Rh2BaSi (R-3m)
functional: r2SCAN
phonon-limited basal-plane resistivity at 300 K: 20.00 μΩ-cm
phonon-limited resistivity along the c axis at 300 K: 46.31 μΩ-cm
electron-phonon interaction constant lambda: 0.282
mean free path of electrons at 300 K: 8.422 nm

Al2LaSrSi2 (P-3m1)
functional: r2SCAN
phonon-limited basal-plane resistivity at 300 K: 47.82 μΩ-cm
phonon-limited resistivity along the c axis at 300 K: 98.41 μΩ-cm
electron-phonon interaction constant lambda: 0.542
mean free path of electrons at 300 K: 4.788 nm

Sc3ZnN (P63/m)
functional: PBEsol
remark: doubtful
phonon-limited basal-plane resistivity at 300 K: 82.75 μΩ-cm
phonon-limited resistivity along the c axis at 300 K: 97.84 μΩ-cm
electron-phonon interaction constant lambda: 0.267
mean free path of electrons at 300 K: 5.633 nm

SnCuAg2 (P4/mmm), lattice fixed to that of Pd2CuSn
functional: r2SCAN
phonon-limited basal-plane resistivity at 300 K: 5.070 μΩ-cm
phonon-limited resistivity along the c axis at 300 K: 5.232 μΩ-cm
electron-phonon interaction constant lambda: 0.289
mean free path of electrons at 300 K: 17.61 nm

PtIr2 (I4/mmm)
functional: r2SCAN
phonon-limited basal-plane resistivity at 300 K: 7.890 μΩ-cm
phonon-limited resistivity along the c axis at 300 K: 9.969 μΩ-cm
electron-phonon interaction constant lambda: 0.477
mean free path of electrons at 300 K: 5.843 nm

TiBe5 (P6/mmm)
functional: r2SCAN
phonon-limited basal-plane resistivity at 300 K: 27.42 μΩ-cm
phonon-limited resistivity along the c axis at 300 K: 30.02 μΩ-cm
electron-phonon interaction constant lambda: 0.371
mean free path of electrons at 300 K: 8.064 nm

AlNi6Hf (P4/mmm), lattice fixed to that of HfNi6Sn
functional: r2SCAN
phonon-limited basal-plane resistivity at 300 K: 21.88 μΩ-cm
phonon-limited resistivity along the c axis at 300 K: 29.29 μΩ-cm
electron-phonon interaction constant lambda: 0.141
mean free path of electrons at 300 K: 12.06 nm

In6ZrAl (P4/mmm)
functional: r2SCAN
phonon-limited basal-plane resistivity at 300 K: 48.89 μΩ-cm
phonon-limited resistivity along the c axis at 300 K: 24.23 μΩ-cm
electron-phonon interaction constant lambda: 0.622
mean free path of electrons at 300 K: 5.931 nm

Mo2GaC MAX phase (P63/mmc)
functional: r2SCAN
phonon-limited basal-plane resistivity at 300 K: 25.32 μΩ-cm
phonon-limited resistivity along the c axis at 300 K: 74.48 μΩ-cm
electron-phonon interaction constant lambda: 0.875
mean free path of electrons at 300 K: 3.175 nm

InAgY4 (P4/mmm)
functional: r2SCAN
phonon-limited basal-plane resistivity at 300 K: 87.57 μΩ-cm
phonon-limited resistivity along the c axis at 300 K: 232.1 μΩ-cm
electron-phonon interaction constant lambda: 0.771
mean free path of electrons at 300 K: 2.121 nm

Al3NiTa2 (P63/mmc)
functional: r2SCAN
phonon-limited basal-plane resistivity at 300 K: 31.56 μΩ-cm
phonon-limited resistivity along the c axis at 300 K: 9.517 μΩ-cm
electron-phonon interaction constant lambda: 0.145
mean free path of electrons at 300 K: 13.51 nm

Ni2CuSi (I4/mcm), lattice fixed to that of PtNi2Si
functional: PBEsol
phonon-limited basal-plane resistivity at 300 K: 25.78 μΩ-cm
phonon-limited resistivity along the c axis at 300 K: 10.90 μΩ-cm
electron-phonon interaction constant lambda: 0.313
mean free path of electrons at 300 K: 6.928 nm